Simulation summary

compound & space group & theory & result \\
\hline
RhNiFe$_{14}$ & Cmmm & r²SCAN & site moments (Ni) 1.06 μB; site moments (Rh) 0.93 μB \\
TmB₂C₂ & P4/mbm & r²SCAN & mean Bader basin volume (Tm) 13.2 Å³; mean Bader basin volume (B) 3.5 Å³; mean Bader basin volume (C) 14.4 Å³ \\
CuRb$_2$Cl$_3$ & Pnma & r²SCAN+rVV10 & electron mass (along b) 0.34 m_e; electron mass (along c) 0.48 m_e; electron mass (along a) 0.51 m_e \\
C13H15Cl2NO3Ru & P-1 & r²SCAN+rVV10 & field gradient Vzz (N) -3.88 ×10²¹ V/m²; field gradient's asymmetry (N) 0.75; quadrupole coupling size (N) 1.92 MHz; highest NQR line (N) 1.80 MHz; field gradient Vzz (Ru) 8.51 ×10²¹ V/m²; field gradient's asymmetry (Ru) 0.41 \\